Simulation summary

At the HSE06 hybrid DFT level, Y4Ac2O8IBr [I4/mmm] (lattice parameters set to Ac2La4O8IBr values) shows a calculated Eg of 3.5 eV.